Computed values

hybrid DFT (HSE06) run on Hf3SnS8 in P-3m1 finished: calculated smallest direct gap = 2.492 eV
PET-OMat-S (machine-learned potential) run on CdZn2SSe2 in Cm finished: volume = 24.3 Å³/atom